First-principles data

Calculations on tetragonal ordered ZnTe0.5Se0.5 in P-4m2, tetragonal with PBEsol+D3(BJ) yield a mixing enthalpy with respect to F-43m ZnSe and F-43m ZnTe of 19.87 meV atom⁻¹.